First-principles data

1. interstitial O near the interface of orthorhombic HfO2(100) on amorphous SiO2, 5.6 Å into the orthorhombic HfO2 from interface 2, bonded to 3 Hf + 1 O at charge 0, bonded to 3 Hf at charge -2: HSE06 hybrid DFT (remark: one site in one model) total spin magnetic moment (q = 0) 0.00 Bohr magnetons, d_min of the O atom (bond to O, q = 0) 1.419 angstrom, IAO atomic charge of O for the defect in charge state 0 -0.39 e
2. aluminum vacancy near the Al₂O₃/Al₀.₂₅Ga₀.₇₅N(0001) interface, 3.4 Å into the Al₀.₂₅Ga₀.₇₅N from interface 1 (Ga-face (0001) Al₀.₂₅Ga₀.₇₅N against Al₂O₃), site bonded to 4 N: HSE06 hybrid DFT (remark: one site in one model; a broken-symmetry spin state) total spin magnetic moment (q = +1) 0.00 Bohr magnetons, smallest N-N interatomic distance across the vacant site (charge state +1) 3.60 angstrom, largest Hirshfeld-projected spin on any one atom, an N atom, charge state +1 -0.80 Bohr magnetons
3. Si vacancy near the Si₂N₂O/Si(001) interface, 7.8 Å into Si from interface 1, 4-fold Si-coordinated site: HSE06 hybrid DFT (remark: one site in one model) total spin magnetic moment (q = 0) 0.00 Bohr magnetons, smallest Si-Si interatomic distance across the vacant site (charge state 0) 2.85 angstrom
4. atomic hydrogen (one atom) on freestanding 1L 1H-WSe₂ with one vacancy in the top Se sublayer, incident from below, resting where it lands: RPBE-D3(0) on r²SCAN+rVV10 geometries net magnetic moment 1 Bohr magnetons